DFT results

Task: estimate the r²SCAN result for cubic Zn<sub>4</sub>OTe<sub>3</sub> (space group P-43m).
Answer: modulus of rigidity 23 GPa and Young's modulus (Y) 62 GPa